Calculated properties

YScInN3 (yttrium scandium indium nitride) in P-3m1, P-3m1 configuration, 33% heteroatomic pairs / LDA (remark: doubtful: it includes the strain energy of another functional's geometry) / energy relative to the P3m1 order: 0.553 meV/atom